AgFe2I6Cl2 [P-3]
functional: r2SCAN+U+rVV10
shortest Fe–Cl bond length: 2.15 angstrom
shortest Fe–I bond length: 2.58 angstrom
shortest Ag–I bond length: 2.93 angstrom

KBaPdF6 [Cm, monoclinic]
functional: r2SCAN shifted to the HSE06 gap
refractive index n (λ → ∞): 1.66
ε_inf: 2.74
refractive index at 589 nm: 1.69
long-wavelength birefringence: 0.067
refractive-index anisotropy at 589 nm: 0.079
Abbe number: 28